First-principles data

Q: What does DD-RSH-CAM give for the Cd_Ge defect in zinc-blende Ge0.5Si0.5?
A: The q_max (stable charge states) is 0.00 e.

Q: What does PBEsol give for LiPdIn2 (space group Fm-3m) (remark: not checked against measurements)?
A: The squared Drude plasma energy is 46.9 eV².

Q: What does r²SCAN+rVV10//rev-vdW-DF2 give for TaNF2* + H* → TaNF* + HF* on the N-terminated ε-TaN(10-11) surface (remark: the same calculation in rev-vdW-DF2 missed its lab check; the saddle is only one stage's, and another may be higher; freeing the products takes more than this barrier; DFT didn't follow the whole path; a reactant or product has no intact minimum)?
A: The Ea relative to separately adsorbed reactants is 3.36 eV.

Q: What does B2GP-PLYP-D3(BJ)//ωB97X-D3(BJ) give for the gas-phase dissociation Ga(O)Me → GaO + CH3 (remark: not checked against measurements)?
A: The bond dissociation energy at 0 K is 3.12 eV.

Task: estimate the transition-state theory on r²SCAN+rVV10 result for the ligand transfer F* + SiCl2(CH3)2 → Cl* + SiFCl(CH3)2, which hands Cl to a top Y atom (originally bonded to 8 F) on YF3(010) (1.66 nm² cell) (remark: this method missed its lab check on barriers; a higher saddle may lie on the way; the saddle covers only a later part of the step).
Answer: log10 of the rate per vacant site in s⁻¹ for barrier crossing from the gas phase, 1 Torr and 150 °C 0.0, log10 of the rate per vacant site in s⁻¹ for barrier crossing from the gas phase, 1 Torr and 250 °C 0.1, log10 of the rate per vacant site in s⁻¹ for barrier crossing from the gas phase, 1 Torr and 350 °C 0.2, log10(k/s⁻¹) from the adsorbed state at 150 °C 5.2, log10(k/s⁻¹) from the adsorbed state at 250 °C 6.5 and log10(k/s⁻¹) from the adsorbed state at 350 °C 7.4

Q: What does PBEsol give for rock-salt AlN doped with 37.5 at.% Sc (cation basis) (stress-free, one quasi-random Al30Sc18N48 cell)?
A: The a is 4.230 Å.

Task: estimate the transition-state theory with Eckart tunneling on ωB97M-V//ωB97X-D3(BJ) result for the gas-phase ligand exchange Mo(CH2CHCH2)Cp(CO)2 + SiH2Cl2 → MoCpCl(CO)2 + SiH2ClCH2CHCH2 (remark: not checked against measurements; part of the path wasn't followed, so the barrier may be higher).
Answer: log10 of the per-collision reaction probability at 100 °C in the high-pressure limit -26.5, log10 of the per-collision reaction probability at 200 °C in the high-pressure limit -22.2, log10 of the per-collision reaction probability at 300 °C in the high-pressure limit -19.4 and log10 of the per-collision reaction probability at 400 °C in the high-pressure limit -17.4

Task: estimate the r²SCAN+rVV10 result for polar orthorhombic Hf0.5Zr0.5O2 (space group 29) with cation-site Mn at 9.38% and compensating O vacancies on 4.69% of the O sublattice (stress-free, one quasi-random Zr15Hf14Mn3O61 cell, single domain, axis 1 the long one and 3 along the polarization as counted from fluorite) (remark: not checked against measurements).
Answer: C11 329 GPa, C22 361 GPa, C33 358 GPa, C23 124 GPa, C13 111 GPa and C12 140 GPa

Q: What does PBEsol on r²SCAN geometries give for Si diffusing by the vacancy mechanism in dititanium nitride (space group P4_2/mnm) (on Ti's site, paired with a vacancy of Ti) (remark: not checked against measurements; activation energies built on it missed their lab check)?
A: The activation energy for migration in three dimensions is 2.26 eV and the peak energy of the highest impurity–vacancy exchange step, measured from the most strongly bound impurity–vacancy pair is 2.23 eV.

Q: What does PBE0-D3(BJ) give for the gas-phase reaction Pt(CO)3(PF3) → Pt(CO)3 + PF3?
A: The Pt-P bond length to the leaving ligand in the reactant is 2.232 Å, the total Wiberg-Mayer bond order to the leaving ligand is 0.57, the reciprocal of the compliance constant of the bond that breaks is 180 N/m, the Bader charge of the leaving ligand in the reactant is 0.11 e and the electronic dissociation energy to frozen fragments is 166 kJ/mol.

Q: What does HSE06 give for a Si atom (bonded to 1 Cl at 2.07 Å and 3 Si at 2.30 to 2.37 Å; bonded to the added Cl; 0.9 Å into the Si from the interface) at a Si dangling bond (backed by three Si, a centre of the Pb family) with added Cl (charge 0; 0.2 Å into the Si from the interface) in a stack of SiO2/Si(001) (model 3) (remark: one small model of the interface)?
A: The q_IAO(Si) in the ground state is 0.25 e.

Q: What does r2SCAN give for a Zn atom (neighbours O at 1.92, 1.97 and 2.02 Å; nearest metal Zn at 2.79 Å; 2.13 Å from the defect) at an O vacancy (charge +1; the missing O was bonded to 1 In, 1 Ga and 2 Zn; nearest metals Ga at 1.8 Å, Zn at 2.1 Å, In at 2.3 Å, Zn at 2.7 Å and Ga at 3.5 Å) in a-InGaZnO4 cooled at a rate of 270 × 10¹² K/s (remark: a learned potential made the glass; it may ionize in a larger cell; this form is never the stable one in HSE06)?
A: The s-orbital spin population in the atom's PAW sphere is 0.030 electrons, the p-electron spin moment of the atom within its PAW sphere is 0.031 electrons and the d-projected spin population within the atomic PAW sphere is 0.005 electrons.

Q: What does optB88-vdW//r²SCAN+rVV10 give for the reaction Mo(cht)(CO)3 → Mo(cht)(CO)2* + CO (Mo(cht)(CO)3 = tricarbonyl(cycloheptatriene)molybdenum) at a full inhibitor layer of bis(dimethylamino)dimethylsilane (bound by SiMe2(NMe2)2 + H* → SiC4H12N* + C2H7N; 2.1 per nm²), less one molecule per cell, on amorphous SiO2 with 4.1 OH per nm² (1.45 nm² cell) (remark: not checked against measurements; one patch of a glass that a learned potential made; the reference layer relaxed to a lower form; the separated products may be too high; the slab has a lower form)?
A: The ΔEr for non-interacting reactants going to non-interacting products is 1.18 eV.

Q: What does transition-state theory on r²SCAN+rVV10 give for the reaction CoCp2 → Co(C5H5)* + C5H5* (CoCp2 = bis(cyclopentadienyl)cobalt) on bare Co(0001) (0.84 nm² cell, gas at 10 Pa) (remark: this method missed its lab check on sticking probabilities; crowded by its periodic images; from a constrained structure, not a true saddle; the adsorbed molecule has a nearly broken bond; with estimated vibrations)?
A: The log10 of the net rate per site in s⁻¹ at 150 °C, ignoring competing reactions is 3.6, the log10 of the net rate per site in s⁻¹ at 250 °C, ignoring competing reactions is 4.2, the log10 of the net rate per site in s⁻¹ at 350 °C, ignoring competing reactions is 4.2 and the log10 of the net rate per site in s⁻¹ at 450 °C, ignoring competing reactions is 4.2.

Q: What does optB86b-vdW on r²SCAN geometries give for Cu diffusing by the vacancy mechanism in molybdenum disilicide (space group I4/mmm) (on Mo's site, paired with a vacancy of Mo) (remark: not checked against measurements; may not be converged with the cell's size)?
A: The vacancy–solute binding energy, positive for attraction is 0.26 eV.

Q: What does scalar-relativistic r²SCAN give for a two-atom system of uncharged V and As in free space (lowest electronic state found)?
A: The E(HOMO) at a distance of 0.6 Å is -4.77 eV, the E(HOMO) at a distance of 0.7 Å is -4.83 eV, the E(HOMO) at a distance of 0.8 Å is -4.68 eV, the E(HOMO) at a distance of 0.9 Å is -3.12 eV, the E(HOMO) at a distance of 1 Å is -3.69 eV and the E(HOMO) at a distance of 1.1 Å is -3.32 eV.